DFT results

Task: estimate the r2SCAN result for one additional F atom incorporated in an amorphous Ru₅₀Ta₅₀ matrix (mean over cells, without zero-point energy) (remark: not checked against measurements; a saddle's energy may be too low, if the glass itself settled; for H in metallic glasses such barriers are mostly above the measured ones; a learned potential made the glass).
Answer: activation energy of permeability (per atom, from F₂ gas) -0.44 eV and diffusion energy barrier 1.77 eV

Q: What does r2SCAN give for a Zn atom (bonded to 5 O; to 4 O without the defect; 3.03 Å from the defect) at interstitial H (charge -1; as H on metal; nearest metals Zn at 1.6 Å, Zn at 1.9 Å, In at 2.9 Å, Zn at 3.0 Å and Zn at 3.0 Å) in In-Zn-O in the amorphous phase (In:Zn at. ratio 1:3) (remark: such values missed their lab check; a learned potential made the glass; usually not the lowest form at this charge)?
A: The nuclear quadrupole coupling constant C_Q of ⁶⁷Zn is -18.4 MHz and the asymmetry parameter η of the electric field gradient tensor is 0.85.

Task: estimate the r2SCAN result for an O atom (bonded to 2 In and 2 Zn; 3.18 Å from the defect) at interstitial H (charge +1; as a hydroxyl; nearest metals Zn at 2.3 Å, Zn at 2.5 Å, In at 2.6 Å, Zn at 2.9 Å and In at 2.9 Å) in In-Zn-O in the amorphous phase (In:Zn at. ratio 1:1) (remark: such values missed their lab check; a learned potential made the glass).
Answer: C_Q(¹⁷O) -2.01 MHz and asymmetry parameter η of the electric field gradient tensor 0.78

Task: estimate the rev-vdW-DF2 result for c-C(CHCH₃)CHCHCHCH/Rh(111).
Answer: ΔE_ZPE,ads 0 eV, q_Bader(ads) -0.17 e, ΔΦ upon adsorption (1 adsorbate per 1.01 nm²) -1.07 eV and largest harmonic frequency of the adsorbed species 3096 cm-1

Task: estimate the rev-vdW-DF2 result for CH₂OH* → CH₂* + OH* on Si-terminated TaSi₂(10-12).
Answer: d_TS(C-O), breaking bond 1.84 Å, magnitude of the imaginary vibrational wavenumber at the saddle point, slab kept rigid 364 cm-1, net Bader charge of the adsorbate at the transition state -0.85 e and ZPE correction to the forward barrier -0.08 eV

Task: estimate the RPBE result for CeO₂ [No. 225] (fluorite-type structure, in shear on (001) along [110], other stresses relaxed) (remark: not checked against measurements; in r2SCAN an instability sets in before the peak).
Answer: critical engineering shear strain at the stress peak 24.5 %

Q: What does r²SCAN ΔSCF on r²SCAN+rVV10 geometries give for a C atom (bonded to 3 H and C; C-C 1.53 Å; one of 2 alike) of intact adsorbed GaEt3 on bare RuAl(110) (coverage 1.00 per nm²) (remark: not checked against measurements; partly dissociated, with a bond stretched by over 18%; at best metastable, as a reacted form is lower)?
A: The ΔE_B(C 1s) relative to C bonded to 3 H and C in GaEt3(g), after adding the adsorbate-free surface's work function Φ is -1.02 eV, the initial-state part of the C 1s shift (relative to C bonded to 3 H and C in gaseous GaEt3, after adding the adsorbate-free surface's work function) is 1.01 eV and the final-state (screening) part of the C 1s shift (relative to C bonded to 3 H and C in gaseous GaEt3, after adding the adsorbate-free surface's work function) is -2.03 eV.

Q: What does r2SCAN give for the (Ti_{Si} + Nᵢ) complex in 4H-SiC (4H polytype, charge -1, Cs symmetry, local vibrational mode: the 4th highest of 4, in a phonon gap) (remark: its lab check passed, but had no case like this)?
A: The harmonic vibrational wavenumber is 705 cm-1 and the ν̃_harm (¹⁴N → ¹⁵N at the defect's N) is 703 cm-1.

Task: estimate the DD-r²SCAN result for the (V_{O} + V_{O}) complex in InGaZnO₄ [No. 10] (with its cations ordered, on the O site with 2 Ga + 2 Zn neighbours at a mean 1.99 Å and the O site with 2 Ga + 2 Zn neighbours at a mean 1.99 Å, net spin 1 μB at charge +1 and 0 μB at charge 0, in a metastable form at charge +1) (remark: one charge is never the lowest (negative U)).
Answer: mass-weighted structural difference ΔQ = (Σ m_i ΔR_i²)^½ between charge states +1 and 0 6.35 amu^½ Å and largest single-atom relaxation between charge states +1 and 0 0.28 Å

Q: What does scalar-relativistic PBE0 give for a two-atom system of uncharged N and Sn in free space (lowest electronic state found, relative to the separate atoms) (remark: not checked against measurements)?
A: The interaction energy ΔE_int at 0.45 Å is 990.5 eV, the interaction energy ΔE_int at 0.5 Å is 733.7 eV, the interaction energy ΔE_int at 0.6 Å is 410.3 eV, the interaction energy ΔE_int at 0.7 Å is 239.7 eV, the interaction energy ΔE_int at 0.8 Å is 145.7 eV and the interaction energy ΔE_int at 0.9 Å is 91.23 eV.

Q: What does r²SCAN+rVV10 give for HF-dosed-and-adsorbed Si(100)(2×1)-H (one H atop each dimer atom, 1.7 HF taken up per nm²) (1.18 nm² cell) (remark: a rebuilt layer, which a real surface needn't reach; this method missed its lab check on level shifts)?
A: The vacuum-referenced VBM of the slab's upper half is -5.42 eV and the E_CBM − E_vac for the slab's top half is -3.95 eV.

Task: estimate the transition-state theory on r²SCAN+rVV10 result for the reaction Si-O + NH3 → Si-NH2 + H-O of one molecule with one Si-O bond in a-MgSiO₃ (at one 1.56 Å bond picked for a low transition state and for a low product, with the attacked Si bonded to 4 O, and the leaving O to 1 Si and 1 Mg at an angle of 135° to the bond) (remark: not checked against measurements; a learned potential made the glass; other bonds change too; includes the molecule's move from another atom, where it may react more easily; the attacked bond doesn't fully break; a higher saddle may lie on the way; no tunnelling or back reaction).
Answer: common logarithm of the preexponential factor A in s⁻¹ (T = 25 °C, zero-point contribution included) 13.5, common logarithm of the preexponential factor A in s⁻¹ (T = 400 °C, zero-point contribution included) 12.9 and common logarithm of the preexponential factor A in s⁻¹ (T = 900 °C, zero-point contribution included) 12.8

Task: estimate the RPBE//r²SCAN+rVV10 result for the reaction Zn* + F* + SiCl4(g) → ZnCl* + SiFCl3(g) at the added Zn atom (originally bonded to 5 F) on ZnF2(110) with one added ZnF2 unit (1.65 nm² cell) (remark: not checked against measurements).
Answer: ΔE of ligand uptake -0.79 eV

Task: estimate the r2SCAN result for Sc-substituted wurtzite AlN (33.3% cation-site substitution) ((0001) film at -2% biaxial strain, one quasi-random Al32Sc16N48 cell, lowest unconstrained path found for polarization reversal in 48 formula units) (remark: not checked against measurements).
Answer: transition-state energy for polarization switching, relative to the initial polar state 65.4 meV per formula unit

Task: estimate the HSE06 ΔSCF on r²SCAN+rVV10 geometries result for an N atom (in C6H18N3Zr; bonded to 2 C and Zr; one of 3 alike) of the adsorbed product of the step O-H* + Zr(NMe2)4 → O-Zr(NMe2)3* + HNMe2 on α-cristobalite SiO₂ (101) with silanol number α_OH = 4.9 nm⁻² (single silanols) (coverage 0.61 per nm²) (remark: not checked against measurements; the product may have lower forms).
Answer: N 1s core-level shift relative to N bonded to 2 C and Zr in gas-phase Zr(NMe2)4 0.28 eV

Q: What does rev-vdW-DF2 give for the N(CH₃)₂ adsorbate on an ε-TaN(10-11) slab with N termination?
A: The q_Bader(ads) is -0.46 e, the ΔΦ upon adsorption (1 adsorbate per 1.12 nm²) is -0.34 eV and the largest harmonic frequency of the adsorbed species is 3040 cm-1.